Simulation summary

[HSE06 hybrid DFT] delafossite copper indium oxide (space group No. 166), native oxygen interstitial: transition level above valence band (+1/0) = 0.75 eV, transition level below conduction band (+1/0) = 0.94 eV
[r²SCAN with HSE06 band edges] beta-Ga2O3 (space group C2/m), B on Ga's site, site 4i at 0.09 0 0.29, in the growth that favours it most: formation energy with Fermi level in mid gap = 1.03 eV
[RPA+ on HSE06's orbitals] diamond-cubic silicon, tantalum interstitial migration, net charge 0, unpaired electrons: 1 (remark: If the spin changes on the way, to 3 unpaired electrons, the barrier in r2SCAN could be as low as 2.43 eV; If the spin changes on the way, to 3 unpaired electrons, the barrier in HSE06 could be as low as 2.36 eV; HSE06's own value at that k-point differs by 0.44 eV from that with the cell's usual sampling, so the defect's levels disperse or its state differs; The program warned of gap_may_close): migration barrier (in all three dimensions) = 2.63 eV
[HSE06 hybrid DFT] ThTe2I2 (space group No. 12): calculated layer band gap = 2.23 eV